DFT results

According to r²SCAN, Ba2MnZn2As2O2 (I4/mmm) has a max. phonon frequency of 444 cm⁻¹, a ⟨ω_ph⟩ of 169 cm⁻¹, a Debye characteristic temperature from the first moment of the phonon spectrum of 325 K, a widest phononic band gap of 0 cm⁻¹, a ZPE of 31.5 meV/atom and a c_v at 298 K of 0.327 kJ/(kg K).